First-principles data

We ran GGA-PBEsol on the band of the O-H stretch of OH bonded to Si (one mode per cell) at the reacting site before the step Y-O-H* + HfCl4 → Y-O-HfCl3* + HCl (earlier: YCp3 binds at O-H and loses Cp as CpH, then H2O replaces the grafted group's Cp with OH, releasing CpH (twice)) on hydroxylated α-cristobalite SiO2(101) (single silanols, 4.9 OH/nm²) (in-plane cell area of 1.6 nm²) (remark: not checked against measurements; one OH had gained or lost an atom beforehand, which the equation doesn't show) and found that its IR band intensity per simulation cell (electric field along the surface normal) is 5.3 km/mol.